According to r2SCANh, BaCaMnO4 (space group I4mm) (+1.5% uniaxial strain along [001]) has a largest spin moment on one atom of 2.643 μB.

According to r2SCAN, Li4 O8 Ti1 V3 (space group P-1, No. 2) has a largest spin moment on one atom of 2.200 μB.

At the HSE06 level, Fe2P2O7 (space group P21/c) shows a largest spin moment on one atom of 3.406 μB.

At the r2SCAN+SOC level, PrTiGe (space group P4/nmm) shows a largest spin moment on one atom of 2.133 μB and a largest orbital moment on one atom, in size of 0.449 μB.